## substitutional germanium on the hafnium site in a monoclinic HfO2(010) capacitor with two Mo(110) electrodes and 5.6 extra oxygen atoms per square nanometer, 2.8 Å from the electrode's outer plane at interface 1, at a site bonded to 7 O, 9.4×10¹³ per cm²
r2SCAN meta-GGA results
remark: one site in one model; includes another atom's leaving its site
defect-induced gain in Bader electrons of the electrode: -0.89
length of the shortest bond formed by the Ge atom, with O: 1.900 angstrom
charge state of the Ge atom by Bader charge partitioning: 1.38 e

## monoclinic HfO2, (Y_Hf–Cu_i) defect complex, charge -1, spin 1/2, about C1 symmetry, nucleus: Cu with 3 O at 1.94 to 2.19 Å and 4 Hf at 2.57 to 2.75 Å, part of the defect and with the most spin
HSE06 hybrid DFT results
remark: transition-metal guests' couplings missed their lab check; this charge is never the stable one
copper-63 hyperfine interaction along the principal axis of weakest coupling: 1961 MHz
principal copper-63 hyperfine component of intermediate magnitude: 2012 MHz
largest-magnitude principal value of the ⁶³Cu hyperfine tensor: 2108 MHz
⁶³Cu Fermi contact term due to core polarisation: 7.00 MHz

## adsorbate-free Si(001)-2×1 with SB steps in the rebonded configuration, reaction Ge2H6(g) → Ge2H5* + H* (dissociative adsorption) at the two atoms of the upper terrace's last dimer (bare Si and bare Si), 4.73 nm² cell
rev-vdW-DF2//r2SCAN+rVV10 results
remark: r2SCAN+rVV10 missed its lab check on barriers; the steps were kept buckled, though a level form with spins is lower in some methods
activation barrier from the adsorbed state: 0.47 eV
ΔETS with reactants at infinite separation as reference: -0.24 eV
activation energy of the reverse reaction: 2.00 eV
overall activation energy, largest rise from any state to a later one: 0.47 eV

## In-Ga-Zn oxide (amorphous, 2:3:1 metal atomic ratio), Ga atom (with a share of the trapped electrons; neighbours O at 1.90, 1.97, 1.97 and 2.00 Å; nearest metal Ga at 2.91 Å; 1.83 Å from the defect) at an O vacancy (charge 0; the missing O was bonded to 1 In and 2 Ga; nearest metals In at 1.6 Å, Ga at 1.8 Å, Ga at 2.1 Å, In at 2.9 Å and In at 3.6 Å)
HSE06 on r2SCAN geometries results
remark: such values missed their lab check; a learned potential made the glass
C_Q(⁷¹Ga): 23.3 MHz
EFG asymmetry parameter η: 0.11

## hydroxylated α-cristobalite SiO2(101) with 4.9 single silanols per nm², reaction O-Sb(OEt)2* + Sb(SiMe3)3 → O-Sb(OEt)(Sb(SiMe3)2)* + SiMe3(OEt) (ligand swap with a co-reactant; following O-H* + Sb(OEt)3 → O-Sb(OEt)2* + EtOH; the grafted Sb is bonded to one O of the surface), 1.63 nm² cell
ωB97M-V//r2SCAN+rVV10 results
remark: not checked against measurements; includes a rearrangement after desorption
overall activation energy, largest rise from any state to a later one, with desorption included: 1.41 eV

## gas-phase abstraction Cu(hfac)(cod) + OH → Cu(cyclo[CH2CH2CHCHCH2CHCHCH])(hfac) + H2O, cod: 1,5-cyclooctadiene, hfac: hexafluoroacetylacetonate
transition-state theory with Eckart tunneling on ωB97M-V//ωB97X-D3(BJ) results
remark: not checked against measurements; overstated, as the saddle lies below the reactants
base-10 logarithm of the limiting high-pressure rate constant k∞ in cm³ molecule⁻¹ s⁻¹ at 100 °C: -9.3
base-10 logarithm of the limiting high-pressure rate constant k∞ in cm³ molecule⁻¹ s⁻¹ at 200 °C: -9.3
base-10 logarithm of the limiting high-pressure rate constant k∞ in cm³ molecule⁻¹ s⁻¹ at 300 °C: -9.6
base-10 logarithm of the limiting high-pressure rate constant k∞ in cm³ molecule⁻¹ s⁻¹ at 400 °C: -10.0

## Zn_Hf near the a-HfO2/a-InGa3Zn2O8 interface, 2.5 Å into the amorphous HfO2 from interface 2, at a site bonded to 6 O
HSE06 hybrid DFT results
remark: one site in one model; the glass itself may hold the carrier; includes a wider rearrangement of the stack; involves a charge at which the stack's own anions bond to each other; this method missed its lab check
(+3/+2) charge transition level above the VBM of amorphous InGa3Zn2O8: 0.95 eV
(+3/+2) charge transition level below the CBM of amorphous InGa3Zn2O8: 1.91 eV
(+3/+2) charge transition level above the VBM of amorphous HfO2: 0.87 eV
(+3/+2) charge transition level below the CBM of amorphous HfO2: 4.68 eV

## gaseous Mo(OH)3Cl
ωB97M-V//ωB97X-D3(BJ) results
GS spin multiplicity: 3

## non-polar orthorhombic (Pbcn) HfO2 with C on 3.12% of the anion sites and compensating vacancies on 3.12% of the O sites, stress-free, Hf32C2O60 cell
r2SCAN+rVV10 results
remark: not checked against measurements
short lattice constant of the pseudocubic cell: 4.968 angstrom
intermediate-length cell edge in the pseudocubic setting: 5.209 angstrom
longest pseudocubic lattice parameter: 5.661 angstrom

## amorphous gallium-zinc oxide (5:1 Ga:Zn), O atom (of a hydroxyl; neighbours Ga at 1.92 Å (which has 4 O), Ga at 1.95 Å (5 O); H at 0.993 Å; 0.99 Å from the defect) at interstitial H (charge +1; as a hydroxyl; nearest metals Ga at 2.3 Å, Ga at 2.4 Å, Ga at 2.7 Å, Ga at 2.9 Å and Ga at 3.0 Å), 1 eV broadening, energy scale calibrated to ZnO's measured peak
LAK with a full core hole on r2SCAN geometries results
remark: such values missed their lab check; a learned potential made the glass
O K-edge onset energy (σ = 0.25 Mb): 534.23 eV
E_centroid (O K-edge XAS, 528–548 eV): 539.60 eV
oxygen K-edge absorption peak energy (1st of 2 peaks): 536.0 eV
E_peak (O K-edge XAS, 2nd of 2 peaks): 538.4 eV

## wurtzite OZn [P63mc, #186], (N_O–S_O) defect complex, charge +2, spin 1/2, about C1 symmetry, nucleus: Zn with 3 O at 1.92 to 1.95 Å and 1 S at 2.33 Å, 3.24 Å from the atom with the most spin
DD-PBE0 on HSE06 geometries results
remark: the isotropic part lacks core polarization
isotropic part of the zinc-67 hyperfine coupling: -5.64 MHz
⁶⁷Zn anisotropic hyperfine constant b (A∥ = a + 2b): 0.80 MHz

## diamond(111) surface, 1 ML H (one per top C atom), removal of one surface atom as CH(g), 0.88 nm² cell
HSE06//r2SCAN+rVV10 results
remark: not checked against measurements; an upper bound
energy of removal at the most favourable site found, using surface ligands where any are needed: 11.79 eV

## m-phase HfO2(010) film between TiN(001) contacts, N atom (bonded to 6 Ti at 2.08 to 2.23 Å; 3.0 Å from the defect's centre; 2.1 Å into the electrode from the electrode's other outer plane) at O on N's site (4.2 Å into the electrode from the electrode's outer plane) in a stack
PBEsol ΔSCF on r2SCAN geometries results
remark: atoms' shifts narrowly missed their lab check; one small model of the interface; the stack has a lower, rebuilt form
N 1s BE (vs. EF, calibrated to one measured line): 397.38 eV
ΔEB(N 1s) relative to the electrode-interior average without the defect: 0.12 eV
initial-state N 1s CLS vs. the mean electrode-interior line without the defect: 0.08 eV
screening term of ΔBE(N 1s) vs. avg. BE inside the electrode without the defect: 0.04 eV

## a-ZnSnO3, reaction Sn-O + HF → Sn-F + H-O of one molecule with one Sn-O bond, at one 2.05 Å bond picked for a low transition state, with the attacked Sn bonded to 6 O, and the leaving O to 3 Sn at angles of 109° and 144° to the bond
rev-vdW-DF2 on r2SCAN+rVV10 geometries results
remark: barely checked against measurements; a learned potential made the glass; probably about 0.2 eV too low, to judge by coupled cluster on molecules; the search is unsure in glasses with a metal; the attacked bond doesn't fully break
barrier to reaction from the molecule's energetically most favourable state beside the bond: 0.26 eV

## monoclinic O2Zr, point defect Mn_Zr, net spin 4 μB at charge -1 and 5 μB at charge -2
r2SCAN meta-GGA results
remark: from an extrapolated curve; such barriers missed their lab check, and real ones can be far lower
classical electron capture barrier at charge -1 from the configuration coordinate diagram: 0.04 eV

## amorphous indium-zinc oxide (5:1 In:Zn), O atom (bonded to 4 In; 3.32 Å from the defect) at interstitial H (charge -1; as H on metal; nearest metals In at 1.8 Å, In at 2.1 Å, In at 2.8 Å, In at 3.1 Å and In at 3.2 Å)
r2SCAN meta-GGA results
remark: not checked against measurements; a learned potential made the glass; usually not the lowest form at this charge; without the cell's charged background, about 0.2 eV higher per unit of positive charge; with the core hole its sign may differ
initial-state O 1s core-level shift (CLS) from the mean O binding energy in the defect-free film: 0.06 eV
initial-state O 1s core-level binding energy shift relative to the same atom in the defect-free structure: -0.08 eV

## gaseous PMe2(SiMe3), name: dimethyl(trimethylsilyl)phosphine
binary-encounter-Bethe (BEB) theory on Hartree-Fock orbitals with an ωB97M-V threshold results
remark: not checked against measurements
total electron impact ionisation cross-section at 70 eV: 21.7 Å²
total electron impact ionisation cross-section at 100 eV: 20.7 Å²
total electron impact ionisation cross-section at 200 eV: 15.9 Å²
total electron impact ionisation cross-section at 500 eV: 9.10 Å²
total electron impact ionisation cross-section at 1000 eV: 5.46 Å²

## 2H-MoS2 [P63/mmc, #194], (P_S–V_Mo) defect complex, 2H polytype, at the measured lattice, charge -3, atom: S with 1 P at 2.08 Å and 2 Mo at 2.42 Å, 1.9 Å from the defect
r2SCAN meta-GGA results
ground-state Bader charge of S: -0.65 e
Δq_Bader(S) relative to the pristine bulk: -0.03 e

## amorphous Hf2Si2O5N2, reaction Si-O + HBr → Si-Br + H-O of one molecule with one Si-O bond, at one 1.68 Å bond picked as typical, with the attacked Si bonded to 2 O and 2 N, and the leaving O to 1 Si and 2 Hf at angles of 92° and 127° to the bond, in the product
r2SCAN+rVV10 results
remark: a learned potential made the glass; other bonds change too; the molecule falls apart with no barrier; the attacked bond doesn't fully break
separation between the Si under attack and the departing O: 1.82 angstrom
interatomic distance from the attacked Si center to the Br of the reacting molecule: 2.63 angstrom
distance between the Br of the molecule and the transferred H: 2.59 angstrom
distance d(O–H) between the leaving and transferred atoms: 0.98 angstrom

## the reaction Co(tmeda)Cl2(g) + 2/3 Al(CH3)3(g) → Co(s) + 2/3 AlCl3(g) + CH3N(CH3)CHCHN(CH3)CH3(g) + 2 CH4(g), tmeda: tetramethylethylenediamine
RPBE//rev-vdW-DF2 results
remark: this method missed its lab check, putting depositions too far uphill
ΔE_rxn (electronic): -1.95 eV
ΔG at 200 °C with each gas at 1 bar: -3.24 eV
ΔG at 300 °C with each gas at 1 bar: -3.48 eV
ΔG at 400 °C with each gas at 1 bar: -3.71 eV

## amorphous gallium-zinc oxide (1:5 Ga:Zn), Zn atom (bonded to 4 O; 3.91 Å from the defect) at an O vacancy (charge 0; the missing O was bonded to 2 Ga and 1 Zn; nearest metals Ga at 1.3 Å, Ga at 1.5 Å, Zn at 2.6 Å, Zn at 3.1 Å and Zn at 3.1 Å)
r2SCAN meta-GGA results
remark: such values missed their lab check; a learned potential made the glass
zinc-67 quadrupolar coupling C_Q: -21.4 MHz
EFG asymmetry parameter η: 0.69

## amorphous In-Zn oxide (In:Zn = 1:2), O atom (bonded to 2 In and 3 Zn at 2.11 to 2.21 Å), defect-free, quenched sample 3
r2SCAN with semicore states results
remark: such values missed their lab check; a learned potential made the glass
¹⁷O NMR quadrupolar coupling parameter C_Q: -1.68 MHz

## hydroxylated α-Al2O3(0001) (15.3 bridging OH/nm²), adsorbed product of the step O-H* + NiCp2 → O-Ni(C5H5)* + CpH, coverage 0.73 per nm²
r2SCAN on r2SCAN+rVV10 geometries results
remark: the product may have lower forms
change in the vacuum energy level from the adsorbate-free to the adsorbate-covered surface: 0.55 eV

## 2H-WS2 [P63/mmc], Mo on W's site next to interstitial H, 2H polytype, at the measured lattice, charge 0, Cs symmetry
DFT (PBEsol) results
hydrogen–sulfur bond distance in the defect center: 1.452 angstrom

## wurtzite AlN [P63mc, #186], (Ca_Al–Sc_Al) defect complex, charge 0, spin 1/2, about C1 symmetry, nucleus: Al with 4 N at 1.85 to 1.90 Å, 1.9 Å from the atom with the most spin
r2SCAN on HSE06 geometries results
remark: the isotropic part lacks core polarization
isotropic ²⁷Al HFCC: -26.7 MHz
²⁷Al anisotropic hyperfine constant b (A∥ = a + 2b): 0.59 MHz

## amorphous SiO2 with one OH group per six Si atoms (Si36O75H6 model), reaction Si-OH + HBr → Si-Br + H2O of one molecule with one Si-OH bond, at one 1.62 Å bond picked for a low transition state, with the attacked Si bonded to 4 O, and the leaving O to 1 H and 1 Si at an angle of 124° to the bond
r2SCAN on r2SCAN+rVV10 geometries results
remark: barely checked against measurements; the glass is a bond-switching model; probably about 0.2 eV too low, to judge by coupled cluster on molecules
energy of the transition state with respect to the separated reactants (free molecule and glass): 0.99 eV
barrier to reaction from the molecule's energetically most favourable state beside the bond: 0.76 eV

## Mg-substituted AlSb (F-43m, Al-site dopant fraction 6.25%, dopant concentration 1.1×10²¹ cm⁻³), periodic array of neutral dopants, at the undoped r2SCAN+rVV10 lattice, no spin-orbit coupling
TASK on r2SCAN geometries results
remark: not checked against measurements
Fermi level depth below the valence band maximum (undoped host, rigid-band approximation, same hole concentration): 0.283 eV
Fermi-level DOS of the undoped crystal in the rigid-band approximation (RBA) at the same hole density p: 5.9e+21 per eV per cm³

## reaction Ru(acac)2(CO)2(g) + 4 Al(CH3)2Cl(g) + 2 H2(g) → RuAl2(s) + 2 Al(CH3)Cl2(g) + CH3CCC(CH3)O(g) + CH3CHO(g) + CH3CCH(g) + 2 CO(g) + 6 CH3(g) + 2 H2O(g), acac: acetylacetonate
ωB97M-V with measured sublimation enthalpies and rev-vdW-DF2's formation energy of the solid results
remark: this method missed its lab check
ΔH_rxn(298 K): 13.29 eV

## amorphous In-Ga-Zn oxide (In:Ga:Zn = 2:1:3), O atom (bonded to 1 Ga and 3 Zn; 3.01 Å from the defect) at an O vacancy holding one H (charge +1; as H on metal; the missing O was bonded to 2 In, 1 Ga and 1 Zn; nearest metals Ga at 1.7 Å, In at 2.2 Å, In at 2.5 Å, Zn at 2.5 Å and Ga at 3.2 Å)
LAK on r2SCAN geometries results
remark: such values missed their lab check; a learned potential made the glass
¹⁷O NMR quadrupolar coupling parameter C_Q: -3.34 MHz

## reaction Rh(cod)(Cp)* → Rh(cod)* + (Cp)* on Rh(111) precovered with 7.6 O per nm², 1.57 nm² cell, cod: 1,5-cyclooctadiene
harmonic transition-state theory on rev-vdW-DF2 results
remark: this method missed its lab check on clean surfaces' barriers; the layer has a lower arrangement that the search missed; the search may have missed a lower arrangement of the layer; the path may rise further; any barrier to entering the layer is left out; only an estimate, as no saddle converged; may be too fast, as any rise to the separated fragments isn't counted
log10 of the reactive sticking coefficient at 300 °C, neglecting site blocking by the layer: -1.4

## surface reaction SiH3CH3* → SiH2CH3* + H* over NiSi(111) (Ni/Si termination) at an acac coverage of 1.9 per nm², 1.54 nm² cell, acac: acetylacetonate
RPBE//rev-vdW-DF2 results
remark: the reactant is unbound in this method, so this means little
activation energy from the adsorbed reactant: 0.40 eV

## bare Ir(111), ordered monolayer of the carboxylic acid C7H6O2 (R-COOH → RCOO* + ½ H2, R = phenyl), 4.49 molecules per nm², 2 per cell
rev-vdW-DF2 results
remark: this kind of calculation missed its lab check; such changes were mostly too negative
work function change upon coating: -2.34 eV